DFT results

Fd-3m LaRu2(100) on I4/mmm Ba2HfS4(001) was studied in r2SCAN+rVV10, where its minimum interfacial distance equals 2.36 Å and its interfacial dipole equals 1.21 eV.

I4/mmm Mn2Au (110)/P-1 Fe3Al2Si3 (001) was studied in r2SCAN+rVV10, where its minimum interfacial distance equals 2.47 Å and its interfacial dipole equals 0.29 eV.

Within r2SCAN+rVV10, I4/mcm Hf2Si (101)/P63mc GaN (10-10) is found to have a minimum interfacial distance of 2.09 Å and an interfacial dipole of -0.52 eV.

Im-3m Cr (110)/P4mm PbTiO3 (210) was studied in r2SCAN+rVV10, where its minimum interfacial distance equals 1.98 Å and its interfacial dipole equals 1.45 eV.

Within r2SCAN+rVV10, Immm Nb3B4 (011)/R-3m CdCN2 (01-12) is found to have a minimum interfacial distance of 2.17 Å and an interfacial dipole of 0.46 eV.

Within r2SCAN+rVV10, I4/mcm Nb5Ge3 (110)/R-3m BaTiF6 (01-12) is found to have a minimum interfacial distance of 2.08 Å and an interfacial dipole of -0.11 eV.

P63/mmc Ti3AlC2 (0001)/C2/m GaTe (20-1) was studied in r2SCAN+rVV10, where its minimum interfacial distance equals 2.64 Å and its interfacial dipole equals 0.16 eV.

Pa-3 PdAs2 (110)/Fm-3m CaO (100) was studied in r2SCAN+rVV10, where its minimum interfacial distance equals 1.90 Å and its interfacial dipole equals 2.14 eV.